DFT results

* AlN(0001), with three F for every four top Al atoms, after replacing 2.0 N per nm² by 3 F each, 1.00 nm² cell: r²SCAN+rVV10 (remark: a rebuilt layer, which a real surface needn't reach; from a provisional projection; the polar slab has an unscreened field) ⟨ICOHP⟩ before modification (intact back bonds to F and N, surface Al receiving 1 added F) -5.52 eV, ICOHP_avg of unbroken back bonds to F and N (modified surface, surface Al bonded to 1 added F) -5.78 eV